First-principles data

Fe2PtAu in P4/mmm
functional: SevenNet-l3i5 (machine-learned potential)
c44: 91.14 GPa
Hill-averaged Poisson ratio: 0.375
longitudinal wave velocity of the polycrystalline aggregate: 5.072 km s⁻¹
transverse sound velocity vt of the polycrystalline aggregate: 2.271 km s⁻¹
Debye temperature derived from elastic moduli: 308.6 K

Sc3Pd2Zn in P4/mmm, (110) surface, 4.7 Å film
functional: DFT (LDA)
E_vac − EF: 3.15 eV

Fe3AlGe, (10-11) film, about 8 Å thick (on the ordered crystal's own axes)
functional: DFT-PBEsol
E_vac − EF: 4.48 eV

HfCrCN in Cm, point defect Fe_Cr, 1 in 8
functional: DFT-PBEsol
remark: doubtful
ΔE_sub: 0.90 eV

LiLa2FeO6 in R-3, Ag substituting for Li, 1 in 4
functional: r²SCAN+rVV10
remark: not the ground state
net spin magnetic moment per cell: 12 μB
largest local spin magnetic moment μ_spin: 2.494 μB

MnCN2 in R-3m
functional: PBEsol+SOC
largest local spin magnetic moment μ_spin: 4.298 μB
magnitude of the largest atomic orbital magnetic moment: 0.001 μB

BiBa4I5 in Immm, neutral point defect v_I (6-fold site), 30-atom cell
functional: DFT (r2SCAN)
calculated largest spacing between adjacent energy levels near the Fermi level: 0.976 eV
calculated E_LUMO − E_HOMO: 0.478 eV

Al2Pt2MgCa(10-10) in P-3m1, 3.8 Å film
functional: MS-B86bl
remark: doubtful: it includes the strain energy of another functional's geometry
E_surf: 1.58 J/m2

Cu3Pt6WMo2 in Cmmm
functional: rev-vdW-DF2
remark: doubtful: it includes the strain energy of another functional's geometry
formation enthalpy: -0.29 eV atom⁻¹

Sn2AuCo3, (10-10)-oriented slab, about 11 Å thick (on the ordered crystal's own axes)
functional: DFT (r2SCAN)
mean density of states in a window of roughly ±0.2 eV centred on EF: 0.586 states/eV per atom
spin polarization near the Fermi level: -29.99 %
largest local spin magnetic moment μ_spin: 1.952 μB

PtHfGe(10-10) in P-62m, 17.4 Å film
functional: hybrid DFT (HSE06)
E_vac − EF: 3.47 eV

orthorhombic PdS2 in Pbca, isolated sheet, 2 layers
functional: DFT (LDA)
ionization potential (IP): 5.44 eV

Ni9Pd2Co in P4/mmm, neutral point defect Pd_Ni (site 2 of 4), 48-atom cell, from the pure elements
functional: DFT (r2SCAN)
E_form: 0.19 eV

WTa2, (001)-oriented slab, about 10 Å thick
functional: DFT-PBEsol
E_vac − EF: 4.09 eV

GaIn6As7 in Cm, point defect Sn_In (site 6 of 6), 1 in 18
functional: DFT (LDA)
calculated E_LUMO − E_HOMO: 0.000 eV

half-Heusler PtTiGe, point defect Cr_Ti, 1 in 8
functional: PBEsol+DMFT
max. long-lived d moment (PM state): 2.896 μB
max. d-shell μ_inst: 3.284 μB

C14 Laves phase Re2Lu
functional: hybrid DFT (HSE06)
mean density of states in a window of roughly ±0.4 eV centred on EF: 0.509 states/eV per atom

InCu in C2/m, point defect Pb_In (next to 6 Cu and 6 In), 1 in 15
functional: PET-OMAD-S (machine-learned potential)
ΔE_sub: 0.78 eV

MgCd2O3 in Cmc21, (100) surface, 5.3 Å film
functional: SevenNet-l3i5+D3(BJ) (machine-learned potential)
E_surf: 1.06 J/m2

AuIrTi(100) in C2/m, 8.7 Å film
functional: optB88-vdW
E_vac − EF: 4.71 eV

Al2Bi2BaO7 in R32, point defect Sn_Bi, 1 in 8
functional: r²SCAN+D3(BJ)-ATM
ΔE_sub: 0.32 eV

IrMnCaGe2(100) in I-4m2, 6.0 Å film
functional: DFT-PBEsol
E_vac − EF: 3.92 eV

Pt2YCa(110) in P4/mmm, 9.8 Å film
functional: MS-PBEl
mean density of states in a window of roughly ±0.2 eV centred on EF: 0.507 states/eV per atom

HfScP2(10-10) in R-3m, 6.4 Å film
functional: DFT (r2SCAN)
mean nearest-neighbor separation: 2.481 Å
vertical distance between the film's topmost and bottommost nuclei: 5.486 Å
minimum atomic pair distance r_min: 2.411 Å